DFT results

## wurtzite GaN with Mg on 16.7% of the cation sites and Hf on 16.7% of the cation sites, stress-free, one quasi-random Ga32Mg8Hf8N48 cell, uniform polarization reversal through the layered hexagonal structure
GGA-PBEsol results
remark: not checked against measurements
switching barrier E_b: 214.7 meV per formula unit
energy offset of the reversed-polarization state from the starting state, without dopant migration: -1.2 meV per formula unit
half the switched polarization along c: 120.6 μC cm⁻²

## Pca2₁ Hf0.5Zr0.5O2, (111) layer under equibiaxial strain of +1%, one Hf16Zr16O64 special quasi-random cell, domain-wall-free polarization reversal through the tetragonal phase
r2SCAN+rVV10 results
remark: not checked against measurements
switching barrier E_b: 57.6 meV per formula unit
half the switched polarization along c: 51.3 μC cm⁻²
out-of-plane spontaneous polarization: 29.6 μC cm⁻²

## polar Pca2₁ phase of ZrO2 with 6.25 cat.% Ge, (001) epitaxial film, biaxial strain of 0%, alloy modelled by one Zr30Ge2O64 SQS, spatially uniform switching by oxygen transit through the metal planes, via Pbcm
r2SCAN+rVV10 results
remark: not checked against measurements
switching barrier E_b: 150.7 meV per formula unit
energy offset of the reversed-polarization state from the starting state, without dopant migration: 0.3 meV per formula unit
half the switched polarization along c: 77.2 μC cm⁻²

## wurtzite AlN with Sc on 29.2% of the cation sites, stress-free, one quasi-random Al34Sc14N48 cell, uniform polarization reversal through the layered hexagonal structure
HSE06 on r2SCAN+rVV10 geometries results
remark: not checked against measurements
switching barrier E_b: 100.2 meV per formula unit

## polar orthorhombic (Pca21) Hf0.5Zr0.5O2 with Gd on 6.25% of the cation sites and compensating vacancies on 1.56% of the O sites, (111) film at -2% biaxial strain, one quasi-random Hf15Zr15Gd2O63 cell, uniform polarization reversal with the polar and spacer layers swapping roles
HSE06 on r2SCAN+rVV10 geometries results
remark: not checked against measurements
switching barrier E_b: 39.7 meV per formula unit

## polar Pca2₁ phase of HfO2 with 6.25 cat.% Si, (111) film with ε_xx = ε_yy = +2% in the film plane, one Hf30Si2O64 SQS supercell, homogeneous reversal, former spacer layers carrying the polarization afterwards and former polar layers acting as spacers
HSE06 on r2SCAN+rVV10 geometries results
remark: not checked against measurements; the polar phase is strongly distorted; may be too low, as this method's own top may lie elsewhere; another path to the same state is lower
switching barrier E_b: 0.6 meV per formula unit

## polar orthorhombic (Pca21) HfO2 with Ti on 6.25% of the cation sites, (111) film at 0% biaxial strain, one quasi-random Hf30Ti2O64 cell, uniform polarization reversal through the tetragonal structure
HSE06 on r2SCAN+rVV10 geometries results
remark: not checked against measurements; the tetragonal structure is distorted
switching barrier E_b: 68.4 meV per formula unit

## polar Pca2₁ phase of Hf0.5Zr0.5O2 with 6.25 cat.% Ti, (001) film biaxially strained by 0%, one Hf15Zr15Ti2O64 SQS, P reversal in 32 f.u., lowest path found, path unconstrained
HSE06 on r2SCAN+rVV10 geometries results
remark: not checked against measurements
switching barrier E_b: 37.5 meV per formula unit

## w-GaN:B with B at 4.17% of cation sites, no applied stress, one quasirandom Ga46B2N48 supercell, single-domain homogeneous reversal by way of the h-BN-type structure
GGA-PBEsol results
remark: not checked against measurements
switching barrier E_b: 453.5 meV per formula unit
energy offset of the reversed-polarization state from the starting state, without dopant migration: 0.0 meV per formula unit

## polar o-ZrO2 co-doped on the cation sublattice with Lu (12.5%) and Nb (12.5%), σ = 0, Zr24Lu4Nb4O64 SQS (one configuration), homogeneous P reversal through P4_2/nmc
r2SCAN meta-GGA results
remark: not checked against measurements
switching barrier E_b: 29.7 meV per formula unit
energy offset of the reversed-polarization state from the starting state, without dopant migration: -1.4 meV per formula unit
half the switched polarization along c: 51.1 μC cm⁻²

## Hf0.5Zr0.5O2:La (Pca2₁, 6.25% cation-site substitution, 1.56% of O sites vacant for charge balance), (001) film biaxially strained by -3%, one Hf15Zr15La2O63 SQS, P reversal in 32 f.u., lowest path found, path unconstrained
HSE06 on r2SCAN+rVV10 geometries results
remark: not checked against measurements; the path passes a structure below both polar states
switching barrier E_b: 28.0 meV per formula unit

## Hf0.5Zr0.5O2:Mg (Pca2₁, 3.12% cation-site substitution, 1.56% of O sites vacant for charge balance), (111) film with ε_xx = ε_yy = -1% in the film plane, one Zr16Hf15MgO63 SQS supercell, homogeneous reversal, former spacer layers carrying the polarization afterwards and former polar layers acting as spacers
DFT-LDA results
remark: not checked against measurements
switching barrier E_b: 53.4 meV per formula unit
energy offset of the reversed-polarization state from the starting state, without dopant migration: 24.3 meV per formula unit
half the switched polarization along c: 54.4 μC cm⁻²

## ZrO2:Ca (Pca2₁, 3.12% cation-site substitution, 1.56% of O sites vacant for charge balance), (001) epitaxial film, biaxial strain of +2%, alloy modelled by one Zr31CaO63 SQS, spatially uniform switching by oxygen transit through the metal planes, via Pbcm
HSE06 on r2SCAN+rVV10 geometries results
remark: not checked against measurements
switching barrier E_b: 177.1 meV per formula unit

## polar orthorhombic (Pca21) HfO2 with Si on 3.12% of the cation sites and uncompensated vacancies on 3.12% of the O sites, stress-free, one quasi-random Hf31SiO62 cell, uniform polarization reversal through the tetragonal structure
r2SCAN meta-GGA results
remark: not checked against measurements; the tetragonal structure is distorted
switching barrier E_b: 57.9 meV per formula unit
energy offset of the reversed-polarization state from the starting state, without dopant migration: 16.3 meV per formula unit
half the switched polarization along c: 49.2 μC cm⁻²

## wurtzite GaN:Mg (12.5% of cation sites) with compensating N vacancies (4.17% of N sites), no applied stress, one quasirandom Ga42Mg6N46 supercell, single-domain homogeneous reversal by way of the h-BN-type structure
HSE06 on r2SCAN+rVV10 geometries results
remark: not checked against measurements
switching barrier E_b: 364.1 meV per formula unit

## wurtzite-type GaN with zinc substituted on 25% and niobium on 12.5% of the cation sites, no applied stress, one quasirandom Ga30Zn12Nb6N48 supercell, single-domain homogeneous reversal by way of the h-BN-type structure
r2SCAN meta-GGA results
remark: not checked against measurements
switching barrier E_b: 285.2 meV per formula unit
energy offset of the reversed-polarization state from the starting state, without dopant migration: -2.6 meV per formula unit
half the switched polarization along c: 128.1 μC cm⁻²

## ZrO2:Sc (Pca2₁, 6.25% cation-site substitution, 1.56% of O sites vacant for charge balance), (001) layer under equibiaxial strain of 0%, one Zr30Sc2O63 special quasi-random cell, domain-wall-free polarization reversal through the tetragonal phase
r2SCAN+rVV10 results
remark: not checked against measurements
switching barrier E_b: 31.9 meV per formula unit
energy offset of the reversed-polarization state from the starting state, without dopant migration: 4.4 meV per formula unit
half the switched polarization along c: 49.6 μC cm⁻²

## w-ZnO:Mg with Mg at 50% of cation sites, (0001) film with ε_xx = ε_yy = +3% in the film plane, one Zn24Mg24O48 SQS supercell, all dipoles reversed together via the layered hexagonal structure
HSE06 on r2SCAN+rVV10 geometries results
remark: not checked against measurements
switching barrier E_b: 56.5 meV per formula unit

## w-Al0.83Sc0.17N:Ga with Ga at 50% of cation sites, no applied stress, one quasirandom Ga24Al16Sc8N48 supercell, lowest-energy route found for polarity inversion of 48 f.u., path unconstrained
DFT-LDA results
remark: not checked against measurements
switching barrier E_b: 93.6 meV per formula unit

## polar orthorhombic (Pca21) Hf0.5Zr0.5O2 with Ga on 6.25% of the cation sites and compensating vacancies on 1.56% of the O sites, (001) film at -1% biaxial strain, one quasi-random Hf15Zr15Ga2O63 cell, uniform polarization reversal with oxygen crossing the cation planes, through Pbcm
DFT-LDA results
remark: not checked against measurements
switching barrier E_b: 132.8 meV per formula unit
energy offset of the reversed-polarization state from the starting state, without dopant migration: 8.2 meV per formula unit
half the switched polarization along c: 70.5 μC cm⁻²

## w-Al0.75Sc0.25N:La with La at 8.33% of cation sites, (0001) film biaxially strained by +1%, one Al32Sc12La4N48 SQS, P reversal in 48 f.u., lowest path found, path unconstrained
GGA-PBEsol results
remark: not checked against measurements
switching barrier E_b: 53.0 meV per formula unit

## Hf0.5Zr0.5O2:Ca (Pca2₁, 3.12% cation-site substitution, 1.56% of O sites vacant for charge balance), (111) film biaxially strained by -3%, one Zr16Hf15CaO63 SQS, P reversal in 32 f.u., lowest path found, path unconstrained
DFT-LDA results
remark: not checked against measurements
switching barrier E_b: 23.3 meV per formula unit

## w-Al0.83Sc0.17N:Gd with Gd at 16.7% of cation sites, no applied stress, one quasirandom Al32Sc8Gd8N48 supercell, single-domain homogeneous reversal by way of the h-BN-type structure
HSE06 on r2SCAN+rVV10 geometries results
remark: not checked against measurements
switching barrier E_b: 171.0 meV per formula unit

## w-AlN:In with In at 33.3% of cation sites, (0001) film biaxially strained by +3%, one Al32In16N48 SQS, P reversal in 48 f.u., lowest path found, path unconstrained
r2SCAN meta-GGA results
remark: not checked against measurements
switching barrier E_b: 79.1 meV per formula unit

## w-GaN:Y with Y at 33.3% of cation sites, (0001) film biaxially strained by -2%, one Ga32Y16N48 SQS, P reversal in 48 f.u., lowest path found, path unconstrained
HSE06 on r2SCAN+rVV10 geometries results
remark: not checked against measurements
switching barrier E_b: 41.1 meV per formula unit

## polar o-HfO2 co-doped on the cation sublattice with Gd (12.5%) and Nb (12.5%), no applied stress, one quasirandom Hf24Gd4Nb4O64 supercell, lowest-energy route found for polarity inversion of 32 f.u., path unconstrained
GGA-PBEsol results
remark: not checked against measurements
switching barrier E_b: 27.7 meV per formula unit

## w-Al0.83Sc0.17N:Ga with Ga at 8.33% of cation sites, no applied stress, one quasirandom Al36Sc8Ga4N48 supercell, single-domain homogeneous reversal by way of the h-BN-type structure
GGA-PBEsol results
remark: not checked against measurements
switching barrier E_b: 139.6 meV per formula unit
energy offset of the reversed-polarization state from the starting state, without dopant migration: 1.3 meV per formula unit

## Pca2₁ ZrO2, (111) film, biaxial strain ε = -2%, uniform switching, tetragonal pathway
r2SCAN meta-GGA results
remark: not checked against measurements
switching barrier E_b: 31.0 meV per formula unit
half the switched polarization along c: 56.1 μC cm⁻²

## polar Pca2₁ phase of Hf0.5Zr0.5O2 with 12.5 cat.% Ti, σ = 0, Hf14Zr14Ti4O64 SQS (one configuration), homogeneous P reversal through P4_2/nmc
GGA-PBEsol results
remark: not checked against measurements; the tetragonal structure is distorted
switching barrier E_b: 50.3 meV per formula unit
energy offset of the reversed-polarization state from the starting state, without dopant migration: 2.7 meV per formula unit
half the switched polarization along c: 54.5 μC cm⁻²

## wurtzite-type AlN with magnesium substituted on 12.5% and hafnium on 12.5% of the cation sites, no applied stress, one quasirandom Al36Mg6Hf6N48 supercell, lowest-energy route found for polarity inversion of 48 f.u., path unconstrained
GGA-PBEsol results
remark: not checked against measurements
switching barrier E_b: 63.1 meV per formula unit

## polar Pca2₁ phase of ZrO2 with 3.12 cat.% Sn, σ = 0, Zr31SnO64 SQS (one configuration), homogeneous P reversal through P4_2/nmc
HSE06 on r2SCAN+rVV10 geometries results
remark: not checked against measurements
switching barrier E_b: 39.4 meV per formula unit

## polar orthorhombic (Pca21) ZrO2 with Ti on 6.25% of the cation sites, (111) film at +2% biaxial strain, one quasi-random Zr30Ti2O64 cell, uniform polarization reversal with the polar and spacer layers swapping roles
r2SCAN+rVV10 results
remark: not checked against measurements
switching barrier E_b: 19.8 meV per formula unit
energy offset of the reversed-polarization state from the starting state, without dopant migration: 0.0 meV per formula unit
half the switched polarization along c: 43.0 μC cm⁻²
out-of-plane spontaneous polarization: 24.5 μC cm⁻²